| formula | space group | method | enthalpy of formation [eV atom⁻¹] |
|---|---|---|---|
| Fe3Te | P4/nmm, No. 129 | r²SCAN | 0.1 |
| LiCa7Y2BiS4F16 | I4mm, No. 107 | r²SCAN+rVV10 | -3.7 |
| NF3·HF | Cm | r²SCAN+rVV10 | -0.9 |
| Hf3Co | Cmcm, No. 63 | r²SCAN | -0.2 |
| CsAgSe | P4/nmm, No. 129 | r²SCAN+rVV10 | -0.8 |
| HgZnSeS | I212121 | r²SCAN | -0.6 |
| Mg3Cd3In | R3, No. 146 | r²SCAN | -0.1 |
| Nb6IrSi | F4132 | r²SCAN | -0.4 |
| Ti10O13N3 | Cmcm, No. 63 | r²SCAN | -2.9 |
| In4S5 | R-3m, No. 166 | r²SCAN | -0.7 |
| Tl2GaTi(AsO4)3 | P213 | r²SCAN | -1.7 |
| YSiS3 | R-3, No. 148 | r²SCAN | -1.5 |